Computed values

With PBEsol, we obtain for In₆ZnGeN₈ [P4̄2m, no. 111] a wavenumber of the lowest-lying optical phonon at the Brillouin zone centre (negative if imaginary) of 88.52 1/cm.
With PBEsol, we obtain for LuOF [P2₁/c, no. 14] an average high-frequency dielectric constant of 3.367 and a directionally averaged long-wavelength refractive index of 1.835.
Calculations on Cd5SeTe4 [R-3m] with PBEsol yield an elastic modulus C33 of 84.16 GPa, an elastic modulus C44 of 30.53 GPa, a Poisson's ratio from the Hill-averaged bulk and shear moduli of 0.325, a longitudinal wave velocity of the polycrystalline aggregate of 3.499 km/s, a polycrystalline transverse sound velocity of 1.782 km/s and an elastic-constant Debye temperature T_D of 200.7 K.
Calculations on La₂CuAl₃ [P3m1, no. 156] with PBEsol yield a wavenumber of the lowest-lying optical phonon at the Brillouin zone centre (negative if imaginary) of 45.78 1/cm.
With SevenNet-0 (machine-learned potential), we obtain for Pd₂Ni₄ZnCd₅ [I4/mmm, no. 139] a VRH shear modulus G of 25.88 GPa, a Young's modulus (Voigt–Reuss–Hill average) of 72.46 GPa, a highest Γ-point phonon frequency of the simulation cell of 209.5 1/cm, a PdNi₂Zn₃–PdNi₂Cd₃ mixing energy (P4/mmm endmembers as reference) of 2.972 meV/atom, a Poisson's ratio from the Hill-averaged bulk and shear moduli of 0.400 and a longitudinal wave velocity of the polycrystalline aggregate of 4.011 km/s.
With MS2, we obtain for LaGaGe [P6/mmm, no. 191] a density of states within about 0.2 eV of the Fermi energy of 0.275 states/eV per atom.
Calculations on Sc₂AlF₉ [P3̄m1, no. 164] with r2SCAN (remark: doubtful) yield a hole conductivity effective mass (directional harmonic mean) of 3.165 m_0.
With HSE06, we obtain for CsRbSbF₅ [Amm2, no. 38] a theoretical lowest direct bandgap of 6.183 eV.